Computed values

Cs4HClF2 (space group P2/m) was studied in r2SCAN+rVV10, where its electron band mass equals 0.77 m_e. monoclinic Sr2Ca3As4 (space group P21/c) was studied in r2SCAN+rVV10, where its electron band mass equals 0.84 m_e. cubic BiMn3O8 (space group P4332) was studied in r2SCAN+U, where its electron band mass equals 1.40 m_e. Within r2SCAN+U+rVV10, trigonal RbBiVI6 (space group P312) is found to have an electron band mass of 1.30 m_e.